Calculated properties

Crystal, Space group, System, Theory, Result
Ti3LaSrLiO9, P3m1, -, DFT (PBE), formation energy -3.08 eV per atom
LaYO3, P3m1, +3% biaxial strain in the (0001) plane, PET-MAD-S 1.6 (machine-learned potential), "energy relative to the unstrained cell 19.11 meV/atom; mean in-plane stress, positive in tension 6.639 GPa"
1:2 ordered perovskite barium magnesium niobium oxide, -, -, DFT (PBE), formation energy -2.93 eV per atom
4H-copper, P63/mmc, +0.5% uniaxial strain along [11-20], GFN1-xTB (tight binding), "energy relative to the unstrained cell 0.072 meV/atom; uniaxial stress, positive in tension 0.303 GPa"